Simulation summary

Compound  Case  Functional  Remark  ΔG of adsorption at 200 °C and a pressure of 10 Pa, harmonic adsorbate model [eV]  ΔG of adsorption at 300 °C and a pressure of 10 Pa, harmonic adsorbate model [eV]  ΔG of adsorption at 400 °C and a pressure of 10 Pa, harmonic adsorbate model [eV]
C2H6 adsorbed on Si-terminated ZrSi2(021) (axes c < a < b)  -  optB88-vdW//rev-vdW-DF2  the same calculation in rev-vdW-DF2 missed its lab check on binding energies  0.68  0.86  1.04
CH3NH2 adsorbed on Ni(111)  -  optB88-vdW//rev-vdW-DF2  the same calculation in rev-vdW-DF2 missed its lab check on binding energies  0.07  0.31  0.56
CH3CH2CH2CH3 adsorbed on Si/Ti-terminated C54-TiSi2(131) (axes a < b < c)  -  optB88-vdW//rev-vdW-DF2  the same calculation in rev-vdW-DF2 missed its lab check on binding energies  0.43  0.68  0.93
RhF5 adsorbed on Rh(111)  -  rev-vdW-DF2  this method missed its lab check on binding energies  -3.28  -2.99  -2.71
RuO2 on Ru(0001)  -  RPBE//rev-vdW-DF2  the same calculation in rev-vdW-DF2 missed its lab check on binding energies  -2.14  -1.86  -1.58
CH3CHCH2 on W(110)  -  RPBE//rev-vdW-DF2  the same calculation in rev-vdW-DF2 missed its lab check on binding energies  0.43  0.71  0.98
MoI3 adsorbed on Mo(321)  -  rev-vdW-DF2  this method missed its lab check on binding energies; a bond is so stretched that an adsorbate may be little more than its pieces; some starts fell apart, so it may be short-lived  -6.84  -6.55  -6.26
C2H6 on Cu(111)  -  rev-vdW-DF2  this method missed its lab check on binding energies  0.71  0.89  1.07
Si2H6 on Si-terminated HfSi(210) (b < c < a setting)  -  r2SCAN+rVV10//rev-vdW-DF2  the same calculation in rev-vdW-DF2 missed its lab check on binding energies  -0.48  -0.21  0.06
WO2F2 adsorbed on Si-terminated tetragonal WSi2(112)  -  rev-vdW-DF2  this method missed its lab check on binding energies  -1.57  -1.29  -1.00
Al centre with 3 CH3CH(CH2)CH3 groups adsorbed at the Al/Ni-terminated (110) face of NiAl  -  r2SCAN+rVV10//rev-vdW-DF2  the same calculation in rev-vdW-DF2 missed its lab check on binding energies; some starts fell apart, so it may be short-lived  0.06  0.36  0.65
CH3I(ads) on IrSi(011) (b < a < c setting) with outermost Si layer  -  r2SCAN+rVV10//rev-vdW-DF2  the same calculation in rev-vdW-DF2 missed its lab check on binding energies  0.40  0.62  0.84
SiBr3CH3(ads) on the mixed Mo–Si termination of tetragonal MoSi2(110)  -  rev-vdW-DF2  this method missed its lab check on binding energies  -0.96  -0.70  -0.44
CuI adsorbed on Al-terminated θ-CuAl2(001)  -  optB88-vdW//rev-vdW-DF2  the same calculation in rev-vdW-DF2 missed its lab check on binding energies  -1.97  -1.73  -1.49
Ti(N(CH3)2)2Cl2 adsorbed on N/Ti-terminated TiN(100)  -  r2SCAN+rVV10//rev-vdW-DF2  the same calculation in rev-vdW-DF2 missed its lab check on binding energies  -2.10  -1.73  -1.36
Al(N(CH3)2)F2 adsorbed on Al-terminated Al3Ti(110)  -  r2SCAN+rVV10//rev-vdW-DF2  the same calculation in rev-vdW-DF2 missed its lab check on binding energies  -1.33  -1.05  -0.77
Al(Me-amd)(C2H5)2 adsorbed on Al/Co-terminated CoAl(110)  Me-amd: N,N'-dimethylacetamidinate  r2SCAN+rVV10//rev-vdW-DF2  the same calculation in rev-vdW-DF2 missed its lab check on binding energies; the slab's lower magnetic state isn't used  -0.52  -0.16  0.19
CH2CHNCH2 on Si-terminated NiSi2(111)  -  rev-vdW-DF2  this method missed its lab check on binding energies  -0.51  -0.22  0.07
Br_ad on the Si-terminated surface of (210)-oriented TiSi (cell edges b < c < a)  -  optB88-vdW//rev-vdW-DF2  the same calculation in rev-vdW-DF2 missed its lab check on binding energies  -2.30  -2.10  -1.90
Al(CH3)2Cp adsorbed on Al-terminated RuAl(100)  -  optB88-vdW//rev-vdW-DF2  the same calculation in rev-vdW-DF2 missed its lab check on binding energies  -0.17  0.15  0.46
SiHCl3 adsorbate on Ru/Si-terminated RuSi(110) in the CsCl structure  -  optB88-vdW//rev-vdW-DF2  the same calculation in rev-vdW-DF2 missed its lab check on binding energies; some starts fell apart, so it may be short-lived  0.77  1.01  1.24
CO adsorbed on Co/Si-terminated CoSi(100)  -  r2SCAN+rVV10//rev-vdW-DF2  the same calculation in rev-vdW-DF2 missed its lab check on binding energies; the slab's lower magnetic state isn't used  -1.10  -0.87  -0.64
SiF3CH3 adsorbed on Si-terminated MnP-type RhSi(011) (axes b < a < c)  -  optB88-vdW//rev-vdW-DF2  the same calculation in rev-vdW-DF2 missed its lab check on binding energies  0.72  0.94  1.16
Hacac adsorbed on Si-terminated CoSi2(111)  Hacac: acetylacetone (enol)  optB88-vdW//rev-vdW-DF2  the same calculation in rev-vdW-DF2 missed its lab check on binding energies  0.61  0.91  1.21